- tetragonal Rb<sub>2</sub>SCl<sub>4</sub>IBr in I4, no. 79, fixed K<sub>2</sub>SCl<sub>4</sub>IBr cell: DFT-r2SCAN min. optical phonon freq. at Γ (imag. as negative) 17.65 cm⁻¹, mean clamped-ion dielectric constant 4.223, isotropically averaged refractive index n(λ → ∞) 2.055
- orthorhombic MgHg<sub>2</sub>Te<sub>3</sub> in Imm2, no. 44, at 4 gigapascals: PET-OMat-S (machine-learned potential) min. optical phonon freq. at Γ (imag. as negative) 16.50 cm⁻¹